crystal & symmetry & theory & result & lab value \\
\hline
CaCo2AsN & Cmcm & r2SCAN+rVV10 & density 6.10 g/cm³; energy above competing phases -53 meV/atom; cohesive energy 4.62 eV/atom; states at Fermi level 0.62 per eV per atom & - \\
Gd3N2S & P-3m1, No. 164 & r²SCAN & density 8.47 g/cm³; energy above competing phases -6 meV/atom; cohesive energy 6.05 eV/atom; states at Fermi level 0.19 per eV per atom & - \\
spinel CuInS4Sn & Imma, No. 74 & r2SCAN+rVV10 & density 4.91 g/cm³; energy above competing phases -27 meV/atom; cohesive energy 3.84 eV/atom & CuInS4Sn (cubic, Fd-3m): density = 4.906 g/cm³ (calculated from X-ray cell) \\
Ge2NiY & Cmcm, No. 63 & r²SCAN & density 6.91 g/cm³; energy above competing phases -16 meV/atom; cohesive energy 4.88 eV/atom; states at Fermi level 0.39 per eV per atom & - \\